Q: What does DFT-r2SCAN give for a regular As-As bond near the Al2O3/As-terminated GaAs(001) interface (1.0 Å into the GaAs from interface 1, the upper As-terminated (001) face of GaAs against Al2O3, total charge 0, reaction: As-As + NH3 → As-NH2 + H-As) (remark: one path at one site in one model; the products have a lower arrangement; not checked against measurements)?
A: The energy of the final state with respect to the neutral site plus free NH3 is 1.18 eV.